r2SCAN+rVV10 predicts that the reaction Al-N + NH3 → Al-NH2 + H-N of one molecule with one Al-N bond in non-crystalline Al3O3N (at one 1.92 Å bond picked as typical, with the attacked Al bonded to 2 O and 2 N, and the leaving N to 4 Al at angles of 100°, 101° and 113° to the bond, with the molecule beside it, before it reacts) (remark: a learned potential made the glass; other bonds change too) has a QTAIM charge of the attacked Al center of 2.44 e, a Bader charge on the leaving N atom of -2.38 e, a q_Bader(N of the molecule) of -1.46 e and a QTAIM charge of the transferred H atom of 0.40 e.